According to DFT-LDA, InAlZnSe4 (I-4, no. 82) has a harmonic average of the effective mass of holes over crystal directions of 0.283 mₑ and a mixing energy relative to ZnIn2Se4 and ZnAl2Se4 in the I-4 structure of 0.681 meV/atom.

At the TPSS level, GaSc2N3 (I4/mmm, no. 139) (at the lattice parameters of Sc2AlN3) shows a harmonic average of the effective mass of holes over crystal directions of 0.348 mₑ.